Calculated properties

Crystal	Space group	System	Method	Remark	Result
gaseous OsI4⁻	-	quartet, anion of: osmium tetraiodide	r2SCAN-D4//ωB97X-D3(BJ)	-	electronic energy of the sextet state with respect to the quartet state 0.09 eV; relative electronic energy of the doublet state (quartet = 0) 0.24 eV
alpha-Al2O3	R-3c	Hf on Al's site, charge +1, atom: O with 3 Al at 1.85 to 2.02 Å and 1 Hf at 1.97 Å, 2.0 Å from the defect	HSE06 ΔSCF on r2SCAN geometries	such values missed their lab check	binding-energy shift of the O 1s photoemission peak from its position in the defect-free material 0.70 eV